{"compound": "amorphous oxide of In and Zn in the atomic ratio 5:1", "system": "In atom (bonded to 5 O at 2.05 to 2.47 Å), defect-free, quenched sample 7", "method": "HSE06 on r²SCAN geometries", "remark": "such values missed their lab check, which had only other elements; a learned potential made the glass", "quadrupole coupling constant C_Q of ¹¹⁵In [MHz]": 269}
{"compound": "free-standing (111) slab of monoclinic (P21/c) Hf₀.₅Zr₀.₅O₂ with 6 cation layers", "system": "Hf and Zr in alternate planes, bare, doped with 1 Sr for Hf and 1 O vacancy per 49 Å² cell, dopants in the outermost cation layer", "method": "one-shot HSE06 on r²SCAN+rVV10 orbitals and geometries", "remark": "not checked against measurements; the k-mesh can miss a band edge", "ionisation energy at the face closer to the dopants [eV]": 7.38, "ionization energy I of the face farther from the dopants [eV]": 7.83, "electron affinity Eea of the film face nearer the dopant atoms [eV]": 2.00, "EEA at the face opposite the dopant side [eV]": 2.46, "calculated energy band gap (counting any surface states) [eV]": 5.4}
{"compound": "Pd2Al3", "space_group": "P-3m1", "system": "interstitial N, having pushed one Pd off its site", "method": "RPBE", "remark": "not checked against measurements; a lower pair with a displaced host atom isn't counted", "relative formation energy of N (most stable site = 0) under extreme Pd-rich conditions, at which a native defect forms at no energy cost [eV]": 0.00, "relative formation energy of N (most stable site = 0) under extreme Al-rich conditions, at which a native defect forms at no energy cost [eV]": 0.56, "formation energy relative to the most stable N site, at the midpoint of the chemical potential range [eV]": 0.12}
{"compound": "the transition state of the gas-phase abstraction Al(C2H5)3 + CF3 → Al(CH3CH)(C2H5)2 + CHF3", "system": "doublet path", "method": "ωB97X-D3(BJ)", "length of the C-H bond being cleaved [angstrom]": 1.25, "Mayer bond order of the breaking C–H bond": 0.60, "C-H distance (forming bond) [angstrom]": 1.50, "Mayer bond order of the incipient C···H bond": 0.37}
{"compound": "3C-SiC", "space_group": "F4̄3m", "system": "Au-for-Si substitution, 3C polytype, charge -1, spin 1, about C3v symmetry, nucleus: C with 3 Si at 1.81 to 1.82 Å and 1 Au at 2.11 Å, 2.11 Å from the atom with the most spin", "method": "HSE", "remark": "the ground state is unsure", "A(¹³C) principal value (smallest in magnitude) [MHz]": -2.62, "¹³C hyperfine principal value A2 (intermediate in magnitude) [MHz]": -2.62, "¹³C hyperfine tensor eigenvalue with the largest absolute value [MHz]": -7.11, "core contribution to A_iso(¹³C) [MHz]": -1.56}
{"compound": "amorphous In-Ga-Zn oxide (In:Ga:Zn = 2:1:3)", "system": "O atom (bonded to 2 In, 1 Ga and 1 Zn; 3.38 Å from the defect) at an O vacancy holding one H (charge +1; as H on metal; the missing O was bonded to 1 In and 2 Zn; nearest metals Zn at 1.8 Å, In at 2.0 Å, Zn at 2.6 Å, Zn at 3.4 Å and Zn at 3.4 Å)", "method": "HSE06 on r²SCAN geometries", "remark": "such values missed their lab check; a learned potential made the glass; the sign means little, as η is near 1", "C_Q (e²qQ/h) of ¹⁷O [MHz]": -2.04}
{"compound": "interstitial In near the a-SiO₂/a-InGaZnO₄ interface (model 2)", "system": "0.6 Å into the amorphous SiO2 from interface 1, bonded to 6 O at charge +3, bonded to 6 O at charge +1", "method": "HSE", "remark": "one site in one model; this method missed its lab check", "isotropic In-115 hyperfine coupling constant of the atom with the largest spin density, charge state +2 [MHz]": 11340.5}
{"compound": "Zr at the Σ11 (113) symmetric tilt grain boundary about [11̄0] in bcc Mo", "system": "one solute atom per 0.99 nm²", "method": "GGA-PBEsol", "remark": "the same calculation in r2SCAN missed its lab check", "solute segregation energy to the lowest-energy site from a substitutional site in bulk Mo (negative if bound) [eV]": -1.49}
{"compound": "gas-phase ion-pair formation e⁻ + CoCp(NCMe) → CoCp⁻ + MeCN⁺ + e⁻", "system": "NCMe: acetonitrile", "method": "r²SCAN-D4//ωB97X-D3(BJ)", "remark": "not checked against measurements; a ground state's spin is unsure; a structure keeps a stray imaginary mode", "thermochemical onset at 0 K [eV]": 12.65}
{"compound": "Ni3Si", "space_group": "Pm-3m", "system": "randomly placed Si vacancies, 5.8 per 100 lattice sites, or 23% of the Si sites, begun with parallel moments", "method": "r²SCAN on PBEsol geometries", "remark": "this functional tends to overestimate metals' moments", "mean absolute value of the on-site magnetic moments mi [μ_B]": 0.24, "largest local magnetic moment magnitude [μ_B]": 0.80}
{"compound": "fully Cl-covered Si(111) (one terminal Cl per top Si)", "system": "F atom (bonded to Si of the surface; F-surface Si 1.60 Å) of reacted ClF3 (split into Cl (on Si), 2 × F (on Si) and Cl2FSi (with Cl2Si from the slab, with no bond to the surface)), coverage 0.87 per nm²", "method": "r²SCAN on r²SCAN+rVV10 geometries", "remark": "other products may be lower", "F Bader charge (ground state) [e]": -0.85, "q_Bader(F) with the core hole (hole charge included) [e]": -0.05, "number of electrons gained by the adsorbate on core-hole formation from Bader analysis, which overestimates the charge transfer": 0.23}
{"compound": "elementary step SiH₂F₂* → SiH₂F* + F* at the Si/Ti-terminated (0001) surface of Ti₅Si₃", "method": "RPBE//rev-vdW-DF2", "remark": "not checked against measurements; the program warned about an electronic state", "reaction energy with each species adsorbed separately [eV]": -0.82}
{"compound": "Hf₀.₅Zr₀.₅O₂:(Y,F) in the polar Pca2₁ phase, 12.5% cation-site Y and 6.25% anion-site F", "system": "stress-free, one quasi-random Hf14Zr14Y4O60F4 cell", "method": "r²SCAN+rVV10", "average AIM (Bader) charge of Y [e]": 2.26, "average AIM (Bader) charge of Hf [e]": 2.73, "average AIM (Bader) charge of Zr [e]": 2.69, "average AIM (Bader) charge of O [e]": -1.36, "average AIM (Bader) charge of F [e]": -0.82}
{"compound": "sapphire (Al₂O₃)", "system": "Pd-for-Al substitution, charge 0, spin 1/2, about C1 symmetry, nucleus: O with 3 Al at 1.82 to 1.96 Å and 1 Pd at 2.14 Å, 2.14 Å from the atom with the most spin", "method": "HSE", "¹⁷O A-tensor eigenvalue of smallest magnitude [MHz]": -49.6, "principal component of A(¹⁷O) with the second-largest magnitude [MHz]": -49.7, "largest-magnitude principal value of the ¹⁷O hyperfine tensor [MHz]": -127, "A_iso^core(¹⁷O) [MHz]": 20.6}
{"compound": "gaseous MoCl4(NEt2)", "system": "name: tetrachloro(diethylamido)molybdenum", "method": "G0W0@ωB97X-D3(BJ)//ωB97X-D3(BJ)", "remark": "not checked against measurements", "ionisation energy of occupied level 19, counted from the highest, degenerate levels grouped [eV]": 14.6, "ionisation energy of occupied level 20, counted from the highest, degenerate levels grouped [eV]": 15.7, "ionisation energy of occupied level 21, counted from the highest, degenerate levels grouped [eV]": 15.8, "ionisation energy of occupied level 22, counted from the highest, degenerate levels grouped [eV]": 17.5, "ionisation energy of occupied level 23, counted from the highest, degenerate levels grouped [eV]": 17.9, "ionisation energy of occupied level 24, counted from the highest, degenerate levels grouped [eV]": 20.1}
{"compound": "Ca-Si co-doped wurtzite Al₀.₇₅Sc₀.₂₅N with 4.17% Ca and 4.17% Si on the cation sites", "system": "stress-free, one quasi-random Al32Sc12Si2Ca2N48 cell, lowest unconstrained path found for polarization reversal in 48 formula units", "method": "HSE06 on r²SCAN+rVV10 geometries", "calculated energy band gap (at the transition state) [eV]": 4.0}